DFT results

## zinc-blende InP (F-43m, no. 216), complex formed by O replacing P and H in an interstitial position, charge +1, spin 1/2, about C3v symmetry, nucleus: P with 4 In at 2.55 to 2.59 Å, 4.11 Å from the atom with the most spin, mean of 6 alike
HSE06 hybrid DFT results
remark: this charge is never the stable one; the isotropic part lacks core polarization
A_iso(³¹P): 2.90 MHz
b(³¹P) (A∥ = a + 2b): 2.90 MHz

## HfZrO4 (Pc), La on Hf's site next to Mg on Hf's site, polar orthorhombic phase, Hf and Zr in alternate (001) planes, charge 0, spin 1/2, about C1 symmetry, nucleus: Zr with 7 O at 2.05 to 2.27 Å, 2.09 Å from the atom with the most spin
PBEsol on HSE06 geometries results
remark: a lower, rearranged state exists; the isotropic part is numerically unsure by about 3 MHz; the isotropic part lacks core polarization
isotropic hyperfine parameter a for zirconium-91: 11.0 MHz